cubic gallium monoarsenide, iridium interstitial, charge +2, spin 1/2, about Cs symmetry, nucleus: As with 1 Ir at 2.42 Å and 3 Ga at 2.47 to 2.51 Å, 2.42 Å from the atom with the most spin, mean of 2 alike; HSE (remark: rough, as it's sensitive to the k-mesh; the isotropic part lacks core polarization; in a test radical the isotropic part was over 25% off the all-electron value); isotropic ⁷⁵As hyperfine coupling a 9.04 MHz; axial ⁷⁵As hyperfine coupling b (A∥ = a + 2b) 15.3 MHz